At the DFT (PBEsol) level, tetragonal Y2PtZn (P4/mmm, no. 123) (in the Y2NiZn lattice) shows a bulk modulus of 107 GPa.
At the HSE06+D3 level, cubic SiF4 (I-43m, no. 217) shows a bulk modulus of 8 GPa.
According to DFT (PBEsol), hexagonal LaCdPb (P63mc, no. 186) has a bulk modulus of 54 GPa.
At the WC level, rhombohedral RbRhS2 (R-3m, no. 166) shows a bulk modulus of 73 GPa.
At the PET-OMat-S (machine-learned potential) level, tetragonal Ag4CuAuNb2Te8 (I-4m2, no. 119) shows a bulk modulus of 21 GPa.
At the optPBE-vdW level, hexagonal AgZrPd2 (P63/mmc, no. 194) shows a bulk modulus of 133 GPa.
According to DFT (PBEsol), Sc3Ni4Zn2 (C2/m) has a bulk modulus of 120 GPa.
At the SevenNet-0 (machine-learned potential) level, Ga3Al3N5As (Pmm2) (remark: doubtful: it relaxed to a cell whose proportions differ from the given one's by over 8%) shows a bulk modulus of 154 GPa.
At the PET-OMat-S (machine-learned potential) level, tetragonal CoPt2Ni5 (I4/mmm, no. 139) shows a bulk modulus of 208 GPa.
At the SevenNet-l3i5 (machine-learned potential) level, tetragonal Sr2TiPt4Ga3 (P-4m2, no. 115) shows a bulk modulus of 98 GPa.
According to SevenNet-l3i5 (machine-learned potential), tetragonal HfZr4C4O (I4/mmm, no. 139) has a bulk modulus of 248 GPa.
At the MACE-MPA-0 (machine-learned potential) level, Zr6GeSb (Pm-3) shows a bulk modulus of 108 GPa.
According to MACE-MPA-0 (machine-learned potential), hexagonal GdPdAl has a bulk modulus of 80 GPa.
At the DFT (r2SCAN) level, monoclinic RbLiPb2S3 (Cm, no. 8) (remark: doubtful: it relaxed to a cell whose proportions differ from the given one's by over 8%) shows a bulk modulus of 11 GPa.
According to MACE-MPA-0 (machine-learned potential), orthorhombic Ga5N2P2As (Imm2, no. 44) has a bulk modulus of 88 GPa.
According to optB88-vdW, tetragonal WOCl4 (I4, no. 79) has a bulk modulus of 18 GPa.